| crystal | space group | system | functional | computed minimum direct energy gap [eV] |
|---|---|---|---|---|
| PbBrI | P3m1 | +0.8% biaxial strain in the (0001) plane | GW (G0W0@PBE) | 3.379 |
| HfZrO₄ | Pc | -1.5% biaxial strain in the (001) plane, other dimensions held | HSE06@PBE | 6.242 |